crystal & space group & system & functional & remark & result \\
\hline
rhombohedral ordered CdS0.4Se0.2Te0.4 & R3m, rhombohedral & (11-20) face, 8.7 Å film & PBEsol & - & ⟨d_NN⟩ 2.564 Å; extent of the slab's atomic coordinates along the surface normal 7.567 Å; minimum atomic pair distance r_min 2.467 Å \\
tetragonal MnFeNi2 & I-4m2, tetragonal & (1 0 0) face, 3.5 Å film & PBEsol & not the ground state & ⟨d_NN⟩ 2.359 Å; extent of the slab's atomic coordinates along the surface normal 2.546 Å; minimum atomic pair distance r_min 2.335 Å \\
monoclinic ordered Sn0.5Ge0.5S0.5Se0.5 & Pm, monoclinic & atomically thin sheet, 1 layer & rVV10 & - & ⟨d_NN⟩ 2.575 Å; height difference Δz between the highest and lowest atoms 2.718 Å; length of lattice vector a 4.057 Å; unit cell dimension b 4.353 Å \\
SnGeCr2Te6 & - & sheet & LDA & - & ⟨d_NN⟩ 2.630 Å; height difference Δz between the highest and lowest atoms 3.365 Å; length of lattice vector a 6.780 Å; mean interatomic distance between germanium and its 4 nearest neighbouring atoms 2.580 Å; mean interatomic distance between tin and its 4 nearest neighbouring atoms 2.704 Å \\
SnCdSSe & R3m & sheet, 2 layers & rVV10 & - & ⟨d_NN⟩ 2.640 Å; height difference Δz between the highest and lowest atoms 12.97 Å; average layer-to-layer distance 7.953 Å \\
PbCdSe2 & R-3m & (11-20) surface, 4.2 Å film & PBEsol & - & ⟨d_NN⟩ 2.649 Å; extent of the slab's atomic coordinates along the surface normal 2.129 Å; minimum atomic pair distance r_min 2.606 Å \\
face-centered cubic Pd & - & (0 0 1) face, 7.7 Å film & PBEsol & - & ⟨d_NN⟩ 2.715 Å; extent of the slab's atomic coordinates along the surface normal 5.728 Å; minimum atomic pair distance r_min 2.715 Å \\
trigonal C2Si & P3m1, trigonal & (11-20) face, 4.4 Å film & r2SCAN & - & ⟨d_NN⟩ 1.636 Å; extent of the slab's atomic coordinates along the surface normal 3.260 Å; minimum atomic pair distance r_min 1.403 Å \\
monoclinic BiSbSeTe2 & C2/m, monoclinic & atomically thin sheet, 1 layer & PBE+D3(BJ) & - & ⟨d_NN⟩ 2.984 Å; height difference Δz between the highest and lowest atoms 7.193 Å; length of lattice vector a 4.215 Å; unit cell dimension b 7.313 Å \\
cubic W & Im-3m, cubic & (1 1 1) face, 3.6 Å film & PBEsol & - & ⟨d_NN⟩ 2.487 Å; extent of the slab's atomic coordinates along the surface normal 2.317 Å; minimum atomic pair distance r_min 2.317 Å \\
monoclinic Ti3Te4 & C2/m, monoclinic & (0 0 1) face, 6.2 Å film & PBE & - & ⟨d_NN⟩ 2.643 Å; extent of the slab's atomic coordinates along the surface normal 5.278 Å; minimum atomic pair distance r_min 2.573 Å \\
monoclinic CoPtSi2 & P21, monoclinic & (0 0 1) face, 14.4 Å film & PBE & - & ⟨d_NN⟩ 2.361 Å; extent of the slab's atomic coordinates along the surface normal 13.40 Å; minimum atomic pair distance r_min 2.260 Å \\
delafossite CuInO2 & R-3m & (11-20) surface, 9.9 Å film & PBEsol & - & ⟨d_NN⟩ 1.899 Å; extent of the slab's atomic coordinates along the surface normal 8.285 Å; minimum atomic pair distance r_min 1.806 Å \\
LiSbSe2 & P21/m & (010) surface, 14.4 Å film & PBE & - & ⟨d_NN⟩ 2.630 Å; extent of the slab's atomic coordinates along the surface normal 11.45 Å; minimum atomic pair distance r_min 2.529 Å \\
monoclinic ordered Hf0.5Ti0.5O2 & P21, monoclinic & (0 0 1) face, 10.1 Å film & PBEsol & - & ⟨d_NN⟩ 1.961 Å; extent of the slab's atomic coordinates along the surface normal 9.309 Å; minimum atomic pair distance r_min 1.884 Å \\
FePtNi & P3m1 & (11-20) surface, 5.3 Å film & PBE & - & ⟨d_NN⟩ 2.450 Å; extent of the slab's atomic coordinates along the surface normal 4.049 Å; minimum atomic pair distance r_min 2.381 Å \\
hexagonal KSrCO3F & P-6m2, hexagonal & (11-20) face, 7.8 Å film & r2SCAN & - & ⟨d_NN⟩ 1.824 Å; extent of the slab's atomic coordinates along the surface normal 7.394 Å; minimum atomic pair distance r_min 1.261 Å \\
InAs & - & (110) film, about 9 Å thick, with N for the outermost As & PBEsol & - & ⟨d_NN⟩ 2.293 Å; height difference Δz between the highest and lowest atoms 5.274 Å; shortest interatomic distance between a substituted site and the remainder of the film 2.121 Å \\
zinc-blende CdS & F-43m & (110) surface, 6.2 Å film & r2SCAN & - & ⟨d_NN⟩ 2.490 Å; extent of the slab's atomic coordinates along the surface normal 4.417 Å; minimum atomic pair distance r_min 2.465 Å \\
trigonal VCrMo2N4 & P-3m1, trigonal & (11-20) face, 7.0 Å film & PBE & doubtful & ⟨d_NN⟩ 1.998 Å; extent of the slab's atomic coordinates along the surface normal 5.508 Å; minimum atomic pair distance r_min 1.879 Å \\
orthorhombic MgSnO2I2 & Pmm2, orthorhombic & atomically thin sheet, 1 layer & PBE+D3(BJ) & - & ⟨d_NN⟩ 2.369 Å; height difference Δz between the highest and lowest atoms 6.335 Å; length of lattice vector a 3.623 Å; unit cell dimension b 4.025 Å \\
monoclinic RuNiGe2 & P21, monoclinic & (0 0 1) face, 14.2 Å film & PBEsol & - & ⟨d_NN⟩ 2.395 Å; extent of the slab's atomic coordinates along the surface normal 13.64 Å; minimum atomic pair distance r_min 2.360 Å \\
Ti3VCN & Imm2 & (100) surface, 4.1 Å film & PBE & - & ⟨d_NN⟩ 2.042 Å; extent of the slab's atomic coordinates along the surface normal 2.601 Å; minimum atomic pair distance r_min 1.975 Å \\
NiZnInBi & P3m1 & (11-20) surface, 8.6 Å film & PBEsol & - & ⟨d_NN⟩ 2.538 Å; extent of the slab's atomic coordinates along the surface normal 7.029 Å; minimum atomic pair distance r_min 2.448 Å \\